Mg3Ag3Au2 [Pmmm] | r2SCAN | imaginary part of the interband dielectric function at 3 eV 4.2 | imaginary part of the interband dielectric function at 5 eV 3.6
KPbVBr6 [P-31c] | r2SCAN+U+rVV10 shifted to the HSE06 gap | real part of the refractive index at 589 nm with the electric field perpendicular to c 2.22 | n (E ∥ c, λ = 589 nm) 1.99
SnTbKCl6 [P-31c] | r2SCAN+rVV10 | in-plane electron effective mass m*ab 3.2 m_0 | effective mass of electrons along the crystallographic c axis 3.6 m_0
PuLiAsO [P4/nmm] | r2SCAN | total magnetic moment per atom 1.01 μB per atom
EuAuAl [Pnma] | r2SCAN | PDOS(EF) of europium 5d orbitals per eV per atom of Eu 0.44 | PDOS(EF) of europium 4f orbitals per eV per atom of Eu 0.57 | PDOS(EF) of gold 5d orbitals per eV per atom of Au 0.059 | PDOS(EF) of aluminum 3p orbitals per eV per atom of Al 0.46
NaKB12H12 [P1] | r2SCAN | average Bader volume of K 22.4 Å³ | average Bader volume of Na 10.0 Å³ | average Bader volume of B 6.7 Å³ | average Bader volume of H 11.7 Å³
CeAsO4Cl [C2/m] | r2SCAN + SOC | SOC-induced valence-band spin splitting 0.00 meV | VB spin-splitting coefficient α 0.00 eV Å | conduction-band spin splitting 0.00 meV | spin-splitting parameter α of the conduction band 0.00 eV Å
Ga4PtNi [P4/mmm] | r2SCAN | plasma frequency ωp 7.42 eV | vF,rms 9.61 ×10⁵ m/s | ρλ 8.85 ×10⁻¹⁶ Ω m² | minimum unscreened plasma frequency 7.00 eV | highest plasma frequency ωp in any direction 7.62 eV | ρλ product along the best axis 8.34 ×10⁻¹⁶ Ω m²